Calculated properties

Calculations on the 193Ir nuclear gamma resonance (NGR) spectrum of Ba6RhIr (C2/m, monoclinic) with r2SCAN+rVV10 yield an iridium isomer shift referenced to metallic iridium of 3.07 mm/s.